First-principles data

| formula | space group | case | functional | remark | result |
|---|---|---|---|---|---|
| LaSc5Al4 | P4/mmm | - | vdW-DF3-opt1 | - | N(E) within ~0.4 eV of EF 0.719 states/eV per atom |
| SrN | C2/m | - | DFT-r2SCAN | - | N(E) within ~0.4 eV of EF 0.449 states/eV per atom |
| ScMo5 | Cmmm | - | DFT-r2SCAN | - | N(E) within ~0.4 eV of EF 0.602 states/eV per atom |
| NbWMn4 | F-43m | neutral W-on-Mn antisite defect, supercell size: 24 atoms | DFT-HSE06 | - | N(E) within ~0.4 eV of EF 0.584 states/eV per atom; degree of spin polarisation around EF 10.06 %; total magnetic moment per cell 31.04 μ_B; maximum atom-resolved spin moment 2.757 μ_B |
| VFeCo4B8 | C2/m | - | r2SCAN+rVV10 | - | N(E) within ~0.4 eV of EF 0.346 states/eV per atom; degree of spin polarisation around EF 6.91 %; maximum atom-resolved spin moment 2.380 μ_B |
| HfZrCr4 | F-43m | Ti substituting for Hf, 1 in 4 | MS2 | - | N(E) within ~0.4 eV of EF 0.802 states/eV per atom |
| RuNi8 | I4/mmm | - | HSE12s | - | N(E) within ~0.4 eV of EF 0.348 states/eV per atom; degree of spin polarisation around EF -37.35 %; maximum atom-resolved spin moment 2.111 μ_B |
| TaRuCoZn | F-43m | Pt substituting for Ru, 1 in 8 | DFT (LDA) | - | N(E) within ~0.4 eV of EF 0.479 states/eV per atom |
| Pd9AuSn2 | P4/mmm | neutral Pd vacancy (site 2 of 4), supercell size: 24 atoms | DFT-PBEsol | - | N(E) within ~0.4 eV of EF 0.789 states/eV per atom |
| Zr2PtGa2 | P4/mbm | - | DFT-HSE06 | - | N(E) within ~0.4 eV of EF 0.277 states/eV per atom |
| TiMo3Te8 | Pmm2 | neutral Mo vacancy (site 3 of 3), supercell size: 24 atoms | r2SCAN+rVV10+SOC | - | N(E) within ~0.4 eV of EF 0.401 states/eV per atom |
| TiCu4ZnAl2 | P4/mmm | - | r2SCAN+D3(BJ)-ATM | - | N(E) within ~0.4 eV of EF 0.389 states/eV per atom |
| GeSi6C6Sn | Cm | neutral Sn interstitial, supercell size: 28 atoms | BEEF-vdW | - | N(E) within ~0.4 eV of EF 0.153 states/eV per atom |
| AuAgCuIn3 | C2/m | - | DFT-PBEsol | - | N(E) within ~0.4 eV of EF 0.324 states/eV per atom |
| CoNiSi | Pnma | Cr replacing Si, 1 of 8 replaced | DFT-HSE06 | doubtful: the average over energy may be far from the value at the Fermi level itself, and can even change the other way | N(E) within ~0.4 eV of EF 0.472 states/eV per atom |
| Sc8C4Sb2AsP | Imm2 | - | DFT-r2SCAN | - | N(E) within ~0.4 eV of EF 0.232 states/eV per atom |